{"compound": "Si(100)-(2×1):F with one F on each dimer atom", "system": "etch step F2(g) → F (on a further Si and a further Si) + F (on a further Si), with the surface's Si-Si parted (the first reaction of F2 near the Si-Si back bond of (*Si)SiF3; once the site has reacted with 2 F2; Ge in place of one of the site's Si neighbours), 1.18 nm² surface cell", "method": "r²SCAN+rVV10", "remark": "the saddle may be that of another motion", "F-F distance at the transition state, a bond that the reaction breaks [angstrom]": 1.40, "lower-bound estimate of the imaginary harmonic frequency at the transition state [1/cm]": 43}